r2SCAN run on monoclinic CaCuAuSn₂ (P2/m), superlattice period 1 + 1 finished: average distance between Cu and its 6 nearest neighbours = 2.691 Å, average distance between Au and its 6 nearest neighbours = 2.705 Å